Simulation summary

Q: What does DFT (r2SCAN) give for NbWRu6Si4 (space group I4/mmm, no. 139)?
A: The electronic DOS in a window of about ±0.4 eV centered on the Fermi energy is 0.464 states/eV per atom.

Task: estimate the DFT (LDA) result for Mo3Cr5 (space group P4/mmm).
Answer: computed band gap 0.0 eV

Q: What does hybrid DFT (HSE06) give for PtGaSi (space group P4/nmm, no. 129)?
A: The electronic DOS in a window of about ±0.2 eV centered on the Fermi energy is 0.303 states/eV per atom.

Task: estimate the hybrid DFT (HSE06) result for SrZnGa (space group P6_3/mmc, no. 194) (remark: doubtful: it relaxed to a cell whose proportions differ from the given one's by over 8%).
Answer: K_0 38 GPa